First-principles data

When molybdenum interstitial in amorphous SiO₂ (charge state 0, averaged over the lowest-energy site in each cell) is calculated with HSE06 on r²SCAN geometries (remark: not checked against measurements; a learned potential made the glass), the incorporation energy relative to an isolated Mo atom is -0.76 eV.
We ran HSE06 on interstitial N in monoclinic HfO2 in P21/c (net spin 1 μB at charge +2 and 0 μB at charge +1) (remark: other motions may carry the capture; such barriers missed their lab check, and real ones can be far lower) and found that its nonradiative electron capture barrier in the Marcus approximation, charge state +2 before capture is 0.40 eV.
We ran HSE06 on r²SCAN geometries on a Zn atom (bonded to 4 O at 1.93 to 2.15 Å) in amorphous Ga-Zn oxide (Ga:Zn = 2:1) (defect-free, quenched sample 2) (remark: such values missed their lab check; a learned potential made the glass) and found that its C_Q(⁶⁷Zn) is 25.5 MHz.
We ran DD-PBE0 on HSE06 geometries on a Mg_Ga-Hᵢ pair in beta-Ga₂O₃ in C2/m, no. 12 (charge +1, spin 1/2, on the Ga site with 6 O at a mean 2.00 Å, about C1 symmetry, nucleus: O with 3 Ga at 1.84 to 1.97 Å, 3.04 Å from the atom with the most spin) and found that its isotropic part of the ¹⁷O hyperfine tensor is -3.92 MHz, its ¹⁷O dipolar hyperfine coupling T (A∥ = a_iso + 2T) is -3.79 MHz, its ¹⁷O nuclear quadrupole coupling e²Qq/h is 4.71 MHz and its spin density integrated over the atom's Voronoi cell is 0.019 electrons.
We ran rev-vdW-DF2 on solid Ga(dmap)2(Me) (crystal of discrete molecules packed in P1̄, 2 f.u. in the primitive cell) and found that its mean distance between bonded gallium and oxygen atoms is 1.890 Å, its mean distance between bonded gallium and carbon atoms is 1.976 Å, its mean distance between bonded gallium and nitrogen atoms is 2.263 Å, its smallest intermolecular O–H separation is 2.30 Å, its shortest nonbonded H...H distance between molecules is 2.27 Å and its smallest intermolecular C–H separation is 2.84 Å.
We ran ωB97M-V//PBE0-D3(BJ) on the gas-phase reaction MoCl5(SMe2) → MoCl5 + Me2S (remark: this method missed its lab check) and found that its reaction enthalpy for bond cleavage at 298 K is 79.8 kJ/mol, its ΔG (298 K, 1 bar) is 31 kJ/mol, its ΔG (500 K, 1 bar) is -3 kJ/mol and its ΔG (700 K, 1 bar) is -36 kJ/mol.
We ran scalar-relativistic r²SCAN on a pair of neutral Mo and Tl atoms in vacuum (spin-polarized (unrestricted), lowest state found) and found that its ⟨S²⟩ value at R = 2.6 Å is 8.87.
When a Sn_Si-Nᵢ pair in Si (charge -1, atom: Si with 1 N at 1.74 Å, 2 Si at 2.33 Å and 1 Sn at 2.61 Å, 1.7 Å from the defect) is calculated with HSE06 ΔSCF on r²SCAN geometries (remark: such values missed their lab check; one k-point can split like atoms by about 0.3 eV; the frozen core may make Si's shifts 10 to 20% too large), the ΔBE(Si 2p) vs. defect-free bulk is 0.27 eV.
We ran HSE06 on Li_Mg in MgO (charge-state-specific ground-state geometry) (remark: the supercell may bias an open shell's anisotropy; not checked against measurements) and found that its ΔE^f (q = 0, hydrostatic, ΔV/V_0 = -1.5%) is 3 meV, its ΔE^f (q = 0, hydrostatic, ΔV/V_0 = +1.5%) is -8 meV, its change in defect formation energy at -2% biaxial strain in the (001) plane, most favorable orientation, charge state 0 is -19 meV, its change in defect formation energy at +2% biaxial strain in the (001) plane, most favorable orientation, charge state 0 is -38 meV, its formation enthalpy change of the defect in charge state 0 with uniaxial loading along [110] to -1% strain, preferred orientation is -3 meV and its formation enthalpy change of the defect in charge state 0 with uniaxial loading along [110] to +1% strain, preferred orientation is -13 meV.
We ran PBEsol on r²SCAN geometries on the I2 stacking fault on (0001) in a random wurtzite Zn0.833Mg0.167O alloy (without segregation) (remark: the same calculation in r2SCAN missed its lab check) and found that its stacking fault energy (SFE) is 71.3 mJ/m².
We ran PBE0-D3(BJ)//ωB97X-D3(BJ) on the dissociative attachment process e + ZnH₂ → H + ZnH⁻ in the gas phase (remark: not checked against measurements) and found that its thermochemical reaction threshold ΔE(0 K) is 2.44 eV.
We ran HSE06-D3//r²SCAN+rVV10 on Ru(EtCp)2 adsorbed on amorphous SiO2 with 2.1 OSiMe3 and 2.1 OH per nm² (not dissociated, surface concentration 0.69E14 cm-2) (remark: not checked against measurements; one small patch, and a learned potential made the glass) and found that its adsorption energy (negative if bound) is -0.92 eV.
We ran r2SCAN on Sc on In's site in bixbyite In2O3 in Ia-3 (C2-symmetric In site, neutral) and found that its d_Sc–O (2 nearest O) is 2.10 Å, its spring constant along the Sc–O axis for each of the 2 nearest O atoms is 4.2 eV/Å², its Sc–O distance (3rd to 4th nearest O atoms) is 2.15 Å, its radial force constant per pair for the 3rd to 4th shortest Sc–O distances is 3.0 eV/Å², its interatomic distance r between Sc and its 5th–6th closest O atoms is 2.21 Å and its Sc–O stretching force constant for the 5th to 6th nearest O atoms is 1.9 eV/Å².
We ran RPBE ΔSCF on r²SCAN+rVV10 geometries on an Al atom (bonded to 3 C, and to 2 Ru and Al of the surface) of intact adsorbed AlMe3 on bare RuAl(110) (coverage 1.00 per nm²) (remark: its lab check passed, but had no case like this) and found that its Al 2p3/2 binding energy shift relative to the substrate peak is 1.08 eV.
When near-interfacial V_O defect with one N atom added, a-Al₂O₃ on a-InGaZnO₄ (1.6 Å into the a-InGaZnO₄ from interface 2) is calculated with HSE06 (remark: one site in one model), the integrated spin density in charge state -1 is 0.00 μB, the d_min of the N atom (bond to Zn, q = -1) is 1.892 Å and the net atomic charge on the N atom from IAO population analysis, charge state -1 is -1.32 e.
When the gas-phase reaction NiI → Ni + I is calculated with PBE0-D3(BJ) (remark: spin-orbit coupling is treated only roughly), the Ni-I bond length to the leaving ligand in the reactant is 2.349 Å, the total Wiberg-Mayer bond order to the leaving ligand is 0.84, the relaxed bond stiffness (inverse compliance) of the bond being cleaved is 177 N/m, the Σq_Bader over the atoms of the leaving ligand, reactant state is -0.39 e and the electronic dissociation energy to unrelaxed fragments is 301 kJ/mol.
When side-chain bond scission in cyclo[C(C(CH)(CH₂))CCHC(CH₂)CHCH]* to form cyclo[C(C(C)(CH₂))CCHC(CH₂)CHCH]* and H* on Ru(101̄5) is calculated with RPBE//rev-vdW-DF2 (remark: not checked against measurements), the ΔE_r (each adsorbed species calculated separately) is -0.23 eV.
When the gas-phase EI fragmentation pathway TaF₂ + e⁻ → TaF + F⁺ + 2e⁻ is calculated with r²SCAN-D4//ωB97X-D3(BJ) (remark: not checked against measurements; a ground state's spin is unsure), the thermochemical reaction threshold ΔE(0 K) is 24.49 eV.
We ran PBEsol ΔSCF on r²SCAN+rVV10 geometries on a C atom (bonded to H, O and 2 C; one of 4 alike) of gaseous tetraisopropoxotitanium (Ti(OiPr)4) (in the isolated-molecule limit) and found that its C 1s binding energy (referenced to the vacuum level, calibrated to one measured line) is 291.76 eV and its ΔBE(C 1s) vs. gas-phase CH₄ (reference C bonded to 4 H) is 0.92 eV.
When a surface Ga atom (bonded to H and 3 O; 1.0 Å below the adsorbate-free surface's top heavy atom) beside reacted SiH(NMe2)3 (split into C6H18N3Si (on O) and H (on Ga)) on a-InGaZnO₄ (6.9 OH/nm²) (coverage 0.86 × 10¹⁴ cm⁻²) is calculated with HSE06 ΔSCF on r²SCAN+rVV10 geometries (remark: its lab check passed, but had no case like this; one small patch, and a learned potential made the glass; the surface is metastable, as it has a lower form; other products may be lower), the Ga 2p3/2 binding energy shift relative to the substrate peak is 0.20 eV.
We ran RPBE ΔSCF on r²SCAN+rVV10 geometries on a surface Ni atom (bonded to 6 Al and 4 Ni, and to C of the adsorbate; level with the adsorbate-free surface's top heavy atom) beside reacted Mo(CO)6 (split into C5MoO5 (on Al and Ni) and CO (on Ni)) on pristine NiAl (110) facet (coverage 1.08 × 10¹⁴ cm⁻²) (remark: its lab check passed, but had no case like this; other products may be lower) and found that its E_B(Ni 2p3/2) (E_F = 0, calibrated to one experimental line) is 853.70 eV and its Ni 2p3/2 binding energy shift relative to the substrate peak is 0.83 eV.
We ran r²SCAN+rVV10 on the Ru/o-Hf₀.₅Zr₀.₅O₂/Ru stack in short circuit ((111)-oriented Pca2_1 film, (0001)-oriented metal) (6 cation planes thick, ordered alloy, hcp Ru strained to fit the film, abrupt single-domain model, polarization counted from cubic fluorite, with 1/4 O added for each outermost cation at its top interface, polarized toward the top interface, at the interface that the polarization points toward) (remark: not checked against measurements) and found that its interlayer spacing between the last cation layer of the film and the first electrode layer is 2.90 Å, its buckling of the interfacial electrode plane is 0.16 Å, its net Bader charge on the half of the electrode adjacent to the interface is 1.27 e/nm², its avg. Bader charge, outermost film O is -1.25 e and its Δz_max of the film's O beyond its outermost cations is 1.37 Å.
We ran PBE0-D3(BJ)//ωB97X-D3(BJ) on the gas-phase ion-pair dissociation e⁻ + SnCl₂I → SnCl₂⁺ + I⁻ + e⁻ (remark: not checked against measurements) and found that its thermochemical reaction threshold ΔE(0 K) is 7.78 eV.
We ran scalar-relativistic Hartree-Fock on a pair of neutral Li and Mn atoms in vacuum (spin-polarized (unrestricted), lowest state found) (remark: unlike r2SCAN's) and found that its 2M_S at R = 1.1 Å is 4, its 2M_S at R = 1.2 Å is 4, its 2M_S at R = 2.2 Å is 6 and its 2M_S at R = 2.4 Å is 6.
When the reaction Mo(NH3)F5* → Mo(NH3)F4* + F* on Mo/N-terminated β-Mo2N(001) is calculated with optB88-vdW//rev-vdW-DF2 (remark: the same calculation in rev-vdW-DF2 missed its lab check), the E_a from the adsorbed reactant is 0.19 eV.
When substrate-free 1L h-BN with one adsorbed S atom is calculated with rev-vdW-DF2 (remark: not checked against measurements), the charge-neutral formation energy, α-S reference is 2.19 eV.
We ran r2SCAN on the junction of (110)-oriented bcc tungsten with (0001)-oriented C40-phase TaSi₂ (listed bottom to top, common cell with 11:4 surface unit cells, peak strain 1.9%, successive crystals' close-packed directions rotated 11°) (remark: an idealized interface) and found that its σ_Bader(W, bottom) is 0.5 e/nm² and its net charge per unit area of the upper TaSi₂ from Bader analysis is -0.5 e/nm².
We ran r²SCAN-D4//ωB97X-D3(BJ) on the polar dissociation of an isolated Si(CF₃)F molecule by electron impact to isomerized Si(CF₃)⁺ and F⁻ (remark: not checked against measurements) and found that its thermochemical reaction threshold ΔE(0 K) is 9.62 eV.
When the reaction Mg-O + H2O → Mg-OH + H-O of one molecule with one Mg-O bond in glassy CaMgSi₂O₆ (at one 2.02 Å bond picked for a low transition state and for a low product, with the attacked Mg bonded to 5 O, and the leaving O to 1 Si, 1 Mg and 1 Ca at angles of 88° and 118° to the bond, at the transition state) is calculated with r²SCAN+rVV10 (remark: a learned potential made the glass; other bonds change too; the attacked bond doesn't fully break), the Bader effective charge of the Mg being attacked is 1.70 e, the QTAIM charge of the leaving O atom is -1.55 e, the partial charge (Bader) on the molecule's O is -1.42 e and the Bader charge on the transferred H atom is 0.64 e.
When the reaction Ti(C6H6)2* → Ti(cyclo[CCHCHCHCHCH])(C6H6)* + H* on Al-terminated Al3Ti(110) is calculated with r²SCAN+rVV10//rev-vdW-DF2 (remark: this method puts whole depositions too far uphill), the ΔE_r (each adsorbed species calculated separately) is -0.46 eV.
When the gas-phase reaction TaCl4(NHiPr) → TaHCl4 + HN=CMe2 is calculated with transition-state theory on r²SCAN-D4//PBE0-D3(BJ) (remark: not checked against measurements; the saddle lies below the separated products), the log10 k∞ (s⁻¹) at 200 °C is -3.9, the log10 k∞ (s⁻¹) at 300 °C is -0.9 and the log10 k∞ (s⁻¹) at 400 °C is 1.2.
When H atom adsorbed on Mo(110) at an O precoverage of 15.2 nm⁻² (periodic surface cell of 1.12 square nanometres) is calculated with rev-vdW-DF2 (remark: the surface itself rearranges), the shortest H–Mo bond length between adsorbate and surface is 1.86 Å.